Calculated properties

crystal & space group & theory & calculated max. energy gap near E$_F$ [eV] & calculated HOMO-LUMO energy gap ΔE$_{HL}$ [eV] \\
\hline
BaCuAs & P2$_1$3, #198 & r2SCAN meta-GGA & 0.983 & 0.983 \\